| Compound | Symmetry | Case | Theory | Remark | Result |
|---|---|---|---|---|---|
| nickel monoaluminide | #221 | ledge along [001] on the (110)-oriented surface, (430) vicinal, 14.2 Å terraces, step height 1 layer, no reconstruction, 2nd-lowest-energy edge termination (PBEsol, midpoint μ), min. CN = 8 at Ni, Al deficit 0.5 atoms/period vs bulk + terraces | RPBE on rescaled PBEsol geometries | the same calculation in r2SCAN+rVV10 missed its lab check | formation energy per step period at the center of the chemical potential range bounded by the pure elements 730 meV; ledge energy per unit length at the centre of the chemical potential window set by the pure elements 250.4 meV/Å; step formation energy per period in the Ni-rich limit (μ_Ni of pure Ni) 408 meV; step formation energy per period in the Al-rich limit (μ_Al of pure Al) 1052 meV |
| iridium | #225 | open [11$\bar{2}$] step on the (111) surface, no reconstruction, monolayer-high, from the (132) vicinal surface with 5.4 Å wide terraces | RPBE on rescaled PBEsol geometries | the same calculation in r2SCAN+rVV10 missed its lab check | step formation energy E$_{step}$ per unit cell along the step 1218 meV; ledge energy per unit length 255.8 meV/Å |
| Ru | P63/mmc | step along [-12-10] (that of faces tilted towards (0001)) on the (10-11) surface, unreconstructed, terrace ending in a close pair of planes, one layer high, from the vicinal (30-34) surface with terraces 15.6 Å wide, second lowest-energy edge termination in PBEsol, whose least coordinated atom is Ru with 7 neighbours | DFT-PBEsol | the same calculation in r2SCAN+rVV10 missed its lab check; depends on the convention for the terraces' area, here their perpendicular projection | step formation energy E$_{step}$ per unit cell along the step 471 meV; ledge energy per unit length 175.2 meV/Å |
| tungsten disilicide | - | ledge along [3$\bar{3}$1] on the (110)-oriented surface, C11b structure, unreconstructed, one layer high, from the vicinal (2 1 -3) surface with terraces 3.4 Å wide | RPBE on rescaled PBEsol geometries | the same calculation in r2SCAN+rVV10 missed its lab check | step formation energy E$_{step}$ per unit cell along the step 1107 meV; ledge energy per unit length 139.6 meV/Å |
| cobalt disilicide | - | open [11$\bar{2}$] step on the (111) surface, fluorite structure, unreconstructed, terraces terminated by a complete Si-Co-Si trilayer, single-layer step, from vicinal (132) with terrace width 7.5 Å, third most stable edge termination in PBEsol at mid-range chemical potentials, lowest-coordinated atom 4-fold Co, Si deficit of 1 per period relative to bulk plus terraces | DFT-PBEsol | the same calculation in r2SCAN+rVV10 missed its lab check | formation energy per step period at the center of the chemical potential range bounded by the pure elements 2203 meV; ledge energy per unit length at the centre of the chemical potential window set by the pure elements 338.6 meV/Å; step formation energy per period in the Co-rich limit (μ_Co of pure Co) 1766 meV; step formation energy per period in the Si-rich limit (μ_Si of pure Si) 2641 meV |
| molybdenum disilicide | - | ledge along [3$\bar{3}$1] on the (110)-oriented surface, C11b structure, unreconstructed, one layer high, from the vicinal (2 1 -3) surface with terraces 3.4 Å wide | RPBE on rescaled PBEsol geometries | the same calculation in r2SCAN+rVV10 missed its lab check | step formation energy E$_{step}$ per unit cell along the step 1084 meV; ledge energy per unit length 137.2 meV/Å |
| copper | #225 | open [11$\bar{2}$] step on the (111) surface, no reconstruction, monolayer-high, from the (243) vicinal surface with 7.6 Å wide terraces | RPBE on rescaled PBEsol geometries | the same calculation in r2SCAN+rVV10 missed its lab check | step formation energy E$_{step}$ per unit cell along the step 461 meV; ledge energy per unit length 102.4 meV/Å |
| titanium nitride | #225 | ledge along [011] on the (100)-oriented surface, (3 $\bar{1}$ 1) vicinal, 4.5 Å terraces, step height 1 layer, no reconstruction, 2nd-lowest-energy edge termination (PBEsol, midpoint μ), min. CN = 3 at Ti, N deficit 0.5 atoms/period vs bulk + terraces | RPBE on rescaled PBEsol geometries | the same calculation in r2SCAN+rVV10 missed its lab check | formation energy per step period at the center of the chemical potential range bounded by the pure elements 1281 meV; ledge energy per unit length at the centre of the chemical potential window set by the pure elements 423.3 meV/Å; step formation energy per period in the Ti-rich limit (μ_Ti of pure Ti) 514 meV; step formation energy per period in the N-rich limit (μ_N of pure N) 2049 meV |
| nickel disilicide | - | open [11$\bar{2}$] step on the (111) surface, fluorite structure, unreconstructed, full Si-Ni-Si trilayer termination, single-layer step on vicinal (021), terrace width 3.8 Å, most stable edge in PBEsol at midpoint chemical potentials, lowest-coordinated edge atom 6-fold Si, 1 excess Si per period relative to bulk and terraces | RPBE on rescaled PBEsol geometries | the same calculation in r2SCAN+rVV10 missed its lab check | formation energy per step period at the center of the chemical potential range bounded by the pure elements 1008 meV; ledge energy per unit length at the centre of the chemical potential window set by the pure elements 150.4 meV/Å; step formation energy per period in the Ni-rich limit (μ_Ni of pure Ni) 1243 meV; step formation energy per period in the Si-rich limit (μ_Si of pure Si) 774 meV |
| ruthenium aluminide | #221 | ledge along [1$\bar{1}$0] on the (110)-oriented surface, (5 5 $\bar{1}$) vicinal, 14.9 Å terraces, step height 1 layer, no reconstruction, 2nd-lowest-energy edge termination (PBEsol, midpoint μ), min. CN = 7 at Ru, Al deficit 0.5 atoms/period vs bulk + terraces | r2SCAN+rVV10 on rescaled PBEsol geometries | this method missed its lab check; run without spin, though a magnetic state lies lower | formation energy per step period at the center of the chemical potential range bounded by the pure elements 1668 meV; ledge energy per unit length at the centre of the chemical potential window set by the pure elements 395.8 meV/Å; step formation energy per period in the Ru-rich limit (μ_Ru of pure Ru) 1318 meV; step formation energy per period in the Al-rich limit (μ_Al of pure Al) 2019 meV |
| rhodium | #225 | open [11$\bar{2}$] step on the (111) surface, no reconstruction, monolayer-high, from the (132) vicinal surface with 5.3 Å wide terraces | r2SCAN+rVV10 on rescaled PBEsol geometries | this method missed its lab check; run without spin, though a magnetic state lies lower | step formation energy E$_{step}$ per unit cell along the step 1098 meV; ledge energy per unit length 236.3 meV/Å |
| Al | Fm-3m | open step along [11-2] on the (111) surface, unreconstructed, one layer high, from the vicinal (465) surface with terraces 14.2 Å wide | DFT-PBEsol | the same calculation in r2SCAN+rVV10 missed its lab check | step formation energy E$_{step}$ per unit cell along the step 462 meV; ledge energy per unit length 93.9 meV/Å |
| Mo | Im-3m | step along [0-11] (that of faces tilted towards (100)) on the (211) surface, unreconstructed, one layer high, from the vicinal (833) surface with terraces 9.9 Å wide | DFT-PBEsol | the same calculation in r2SCAN+rVV10 missed its lab check; depends on the convention for the terraces' area, here their perpendicular projection | step formation energy E$_{step}$ per unit cell along the step 465 meV; ledge energy per unit length 105.1 meV/Å |
| silver | #225 | ledge along [001] on the (110)-oriented surface, no reconstruction, monolayer-high, from the (650) vicinal surface with 15.8 Å wide terraces | DFT-PBEsol | the same calculation in r2SCAN+rVV10 missed its lab check; not converged with the slab's thickness or the k-mesh | step formation energy E$_{step}$ per unit cell along the step 106 meV; ledge energy per unit length 26.2 meV/Å |
| cobalt | #194 | alternating A- and B-type close-packed steps on the (0001) surface, unreconstructed monolayer-high steps modeled by a (01$\bar{1}$6) vicinal slab with 6.4 Å terraces, mean value for the two steps that alternate | LDA on rescaled PBEsol geometries | the same calculation in r2SCAN+rVV10 missed its lab check | step formation energy E$_{step}$ per unit cell along the step 503 meV; ledge energy per unit length 207.0 meV/Å |
| tungsten | #229 | ledge along [1$\bar{1}$1] on the (110)-oriented surface, no reconstruction, monolayer-high, from the (4 3 $\bar{1}$) vicinal surface with 9.0 Å wide terraces | DFT-PBEsol | the same calculation in r2SCAN+rVV10 missed its lab check | step formation energy E$_{step}$ per unit cell along the step 548 meV; ledge energy per unit length 200.5 meV/Å |
| tantalum | #229 | ledge along [1$\bar{1}$0] on the (110)-oriented surface, no reconstruction, monolayer-high, from the (5 5 $\bar{2}$) vicinal surface with 8.2 Å wide terraces | RPBE on rescaled PBEsol geometries | the same calculation in r2SCAN+rVV10 missed its lab check | step formation energy E$_{step}$ per unit cell along the step 808 meV; ledge energy per unit length 171.2 meV/Å |